Computed values

[r2SCAN+rVV10] monoclinic YAlSe3 (No. 6): electron effective mass = 0.71 electron masses
[DFT-HSE06] C4H8MnN2O6 (C2/c): sizes of the largest moments within atomic spheres (Mn) = 4.29 μB
[DFT-r2SCAN] hexagonal Zr3NiRh2Zn3 (No. 189): interband ε2 (3 eV) = 14, interband ε2 (5 eV) = 7.7
[r2SCAN+rVV10] monoclinic RbLu5Te8 (No. 12): electrons per atom (filled shells, Rb 4p) = 6.0, band centre from the valence band top (filled shells, Rb 4p) = -11.72 eV, electrons per atom (filled shells, Lu 5d) = 1.9, electrons per atom (filled shells, Lu 4f) = 14, band centre from the valence band top (filled shells, Lu 4f) = -5.07 eV, electrons per atom (filled shells, Te 5s) = 1.7
[DFT-r2SCAN] trigonal HfNbSnB (No. 164): mean Bader charge (Hf) = 1.54 e, mean Bader charge (Nb) = 1.15 e, mean Bader charge (Sn) = -0.78 e, mean Bader charge (B) = -1.91 e
[DFT-r2SCAN] orthorhombic Fe3NiB2 (No. 42): resistivity times mean free path along worst axis = 15.7 ×10⁻¹⁶ Ω m², spin polarisation of current = 57 %
[r2SCAN+rVV10] C7H5ClN2O (P21/c): distance to the next valence band = 0.00 eV
[r2SCAN+rVV10] monoclinic TcH2Br6 (No. 15): magnetic moment = 0.00 μB per atom